Simulation summary

At the r²SCAN on HSE06 geometries level, the point defect P_{O} in α-quartz silica (charge +1, spin 1, about C1 symmetry, nucleus: O with 2 Si at 1.61 to 1.62 Å, 3.25 Å from the atom with the most spin) (remark: the ground state is unsure; in a test radical the isotropic part was over 25% off the all-electron value) shows an isotropic ¹⁷O hyperfine coupling a of -6.33 MHz and an axial ¹⁷O hyperfine coupling b (A∥ = a + 2b) of -1.62 MHz.

According to DD-PBE0 on HSE06 geometries, interstitial C in monoclinic HfO2 (P21/c) (charge +1, spin 1/2, about C1 symmetry, nucleus: O with 1 C at 1.41 Å and 3 Hf at 2.16 to 2.32 Å, 1.41 Å from the atom with the most spin) has an isotropic ¹⁷O hyperfine coupling a of -12.9 MHz, an axial ¹⁷O hyperfine coupling b (A∥ = a + 2b) of -15.0 MHz, a quadrupole coupling eQVzz/h of ¹⁷O of -6.70 MHz and a net spin on the atom (in its Voronoi cell) of 0.089 electrons.